Computed values

Formula, Symmetry, Theory, Formation energy per atom [eV/atom]
Sc4InGeC2, P-6m2, DFT-r2SCAN, -0.76